{"formula": "C9H7Mo2N7O6", "sg": "P-1", "xc": "r2SCAN+rVV10", "elastic constant (C11) [GPa]": 27.7, "elastic constant (C12) [GPa]": 12.6, "elastic constant (C13) [GPa]": 23.9, "elastic constant (C22) [GPa]": 77.2, "elastic constant (C23) [GPa]": 4.4, "elastic constant (C33) [GPa]": 57.8}
{"formula": "BaCaPt4", "sg": "F-43m", "xc": "DFT-r2SCAN", "volume [Å³/atom]": 20.0}
{"formula": "S1 Tc1 Te1", "sg": "F-43m", "xc": "DFT-r2SCAN", "states at Fermi level with spin-orbit coupling [per eV per atom]": 0.04}
{"formula": "C7H18Br2N4OPdS", "sg": "P-1", "xc": "r2SCAN+rVV10", "volume [Å³/atom]": 10.0}
{"formula": "orthorhombic lithium selenogallate", "xc": "DFT-r2SCAN", "elastic constant (C11) [GPa]": 68.3, "elastic constant (C12) [GPa]": 30.7, "elastic constant (C13) [GPa]": 20.7, "elastic constant (C22) [GPa]": 56.8, "elastic constant (C23) [GPa]": 22.9, "elastic constant (C33) [GPa]": 75.5}
{"formula": "Al9 Er1 Fe4 Si6", "sg": "P42/nmc", "xc": "DFT-r2SCAN", "states at the Fermi level [per eV per atom]": 0.050}
{"formula": "Pd2 Pt3 Sr1", "sg": "P6/mmm", "xc": "DFT-r2SCAN", "elastic constant (C11) [GPa]": 242, "elastic constant (C12) [GPa]": 106, "elastic constant (C13) [GPa]": 108, "elastic constant (C33) [GPa]": 299, "elastic constant (C44) [GPa]": 66.6}
{"formula": "Ba2 Ga3 Pt4 Sc1", "sg": "P-4m2", "xc": "DFT-r2SCAN", "reflectance (450 nm) [%]": 44, "reflectance (550 nm) [%]": 46, "reflectance (633 nm) [%]": 53, "reflectance (650 nm) [%]": 54}